At the r²SCAN on HSE06 geometries level, the selenium–boron complex (Se_Si–B_Si) in diamond cubic Si (charge 0, spin 1/2, about Cs symmetry, nucleus: Si with 4 Si at 2.36 to 2.37 Å, 8.09 Å from the atom with the most spin) (remark: probably depends on the cell's size; the isotropic part lacks core polarization) shows a Fermi-contact hyperfine coupling a for silicon-29 of -13.9 MHz and a ²⁹Si anisotropic hyperfine parameter b (with A∥ = a + 2b) of -0.35 MHz.
At the DFT-HSE06 level, the silicon–silicon complex (Si_N–Si_N) in beta-Si₃N₄ (space group P6₃/m, hexagonal) (charge -1, spin 1/2, on the N site with 3 Si at a mean 1.73 Å and the N site with 3 Si at a mean 1.73 Å, about C1 symmetry, nucleus: Si with 4 Si at 2.17 to 2.25 Å, part of the defect, 3.31 Å from the atom with the most spin) (remark: this charge is never the stable one; the isotropic part lacks core polarization) shows a Fermi-contact hyperfine coupling a for silicon-29 of 3.54 MHz and a ²⁹Si anisotropic hyperfine parameter b (with A∥ = a + 2b) of -0.34 MHz.
At the DFT-HSE06 level, the titanium–carbon complex (Ti_Si–C_Si) in 4H-SiC (4H polytype, charge -1, spin 1/2, on the quasi-cubic site of Si and the quasi-cubic site of Si, about C1 symmetry, nucleus: Si with 4 C at 1.83 to 1.90 Å, 3.03 Å from the atom with the most spin) (remark: the isotropic part lacks core polarization) shows a Fermi-contact hyperfine coupling a for silicon-29 of -41.6 MHz and a ²⁹Si anisotropic hyperfine parameter b (with A∥ = a + 2b) of -0.92 MHz.
According to r²SCAN on HSE06 geometries, the hydrogen–aluminum complex (Hᵢ–Al_Si) in HfSiO₄ (space group I4₁/amd, tetragonal) (charge +1, spin 1/2, about C1 symmetry, nucleus: Si with 4 O at 1.62 to 1.63 Å, 3.43 Å from the atom with the most spin) (remark: the isotropic part lacks core polarization) has a Fermi-contact hyperfine coupling a for silicon-29 of 3.21 MHz and a ²⁹Si anisotropic hyperfine parameter b (with A∥ = a + 2b) of -0.30 MHz.